Q: What does r2SCAN+rVV10 give for Bi2ICl [#12]?
A: The mean atomic volume is 35.3 Å3/atom.